{"compound": "Nb2Pd9Bi", "space_group": "P4/mmm", "system": "neutral Pd vacancy (site 1 of 4), 24-atom cell", "method": "r2SCAN-L", "density of states within about 0.4 eV of the Fermi level [states/eV per atom]": 0.690}
{"compound": "In2AlF6", "space_group": "C2/m", "system": "(010) surface, 10.8 Å film", "method": "DFT-HSE06", "density of states within about 0.2 eV of the Fermi level [states/eV per atom]": 0.046}